DFT results

At the revPBE level, Pt3NiSi4 (platinum nickel silicide) (space group Pm) shows a density of electronic states g(E) within roughly 0.4 eV on either side of the Fermi level of 0.264 states/eV per atom.

According to DFT-PBE, Zr2TiN3 (zirconium titanium nitride) (space group P-3m1) has a density of electronic states g(E) within roughly 0.4 eV on either side of the Fermi level of 0.348 states/eV per atom.

At the DFT-r2SCAN level, the Al_Co^× defect in CoAl (cobalt monoaluminide) (space group P213) (32-site supercell) shows a density of electronic states g(E) within roughly 0.4 eV on either side of the Fermi level of 0.589 states/eV per atom, a spin polarisation near the Fermi level of -38.36 % and a largest on-site spin moment of 1.063 Bohr magnetons.

According to rev-vdW-DF2, PtSSe (space group C2/m) has a density of electronic states g(E) within roughly 0.4 eV on either side of the Fermi level of 0.188 states/eV per atom.

According to DFT (LDA), Ba2NbTiO6 (space group P4/mmm) has a density of electronic states g(E) within roughly 0.4 eV on either side of the Fermi level of 0.210 states/eV per atom.

According to DFT-PBEsol, the V_Si^× defect (next to 2 Mo, 5 Si and 3 W) in WMoSi4 (tungsten molybdenum silicide) (space group C2/m) (36-site supercell) has a density of electronic states g(E) within roughly 0.4 eV on either side of the Fermi level of 0.299 states/eV per atom.

At the DFT (LDA) level, the Vac_Mo^× defect in MoVS4 (molybdenum vanadium sulfide) (space group P-6m2) (24-site supercell) shows a density of electronic states g(E) within roughly 0.4 eV on either side of the Fermi level of 0.705 states/eV per atom, a spin polarisation near the Fermi level of -2.81 %, a net magnetic moment of the simulation cell (spin only) of 1.81 Bohr magnetons and a largest on-site spin moment of 0.510 Bohr magnetons.

At the DFT-PBEsol level, tetrataenite (NiFe) ((001) biaxial strain, ε∥ = -4.5%) shows a density of electronic states g(E) within roughly 0.4 eV on either side of the Fermi level of 0.910 states/eV per atom, a spin polarisation near the Fermi level of -11.91 % and a largest on-site spin moment of 2.326 Bohr magnetons. When unstrained Fe0.5Ni0.5 (alloy, Fm-3m) is measured, the ordered moment is 2.6 μB (for Fe, neutron diffraction and magnetometry).

According to DFT-PBE, a neutral Mg vacancy (next to 2 Al and 10 Mg) in Mg14AlBi (space group P-6m2) (32-atom cell) has a density of electronic states g(E) within roughly 0.4 eV on either side of the Fermi level of 0.451 states/eV per atom.

At the DFT-r2SCAN level, TiCr3Al2C2 (titanium chromium aluminum carbide) (space group P3m1) shows a density of electronic states g(E) within roughly 0.4 eV on either side of the Fermi level of 0.634 states/eV per atom.

At the rSCAN level, LaIrSi3 (lanthanum iridium silicide) (space group I4mm) shows a density of electronic states g(E) within roughly 0.4 eV on either side of the Fermi level of 0.286 states/eV per atom.

At the DFT-PBEsol level, ScHf3N (scandium hafnium nitride) (space group Cmcm) (remark: doubtful: the average over energy may be far from the value at the Fermi level itself, and can even change the other way) shows a density of electronic states g(E) within roughly 0.4 eV on either side of the Fermi level of 0.646 states/eV per atom.